Simulation summary

| Formula | Space group | Case | Theory | Remark | Energy relative to the R3 order with 54% unlike pairs [meV/atom] |
|---|---|---|---|---|---|
| InGa₂AlO₆ | R3 | ordering with R3 symmetry, 50% of pairs unlike | PET-OMAD-S (machine-learned potential) | - | 10.54 |
| Sc₂InAlO₆ | R3 | ordering with R3 symmetry, 46% of pairs unlike | SCAN | doubtful: it includes the strain energy of another functional's geometry | 9.131 |
| Sc2InGaO6 | R3 | R3 order with 23% unlike pairs | MACE-MPA-0 (machine-learned potential) | - | 2.568 |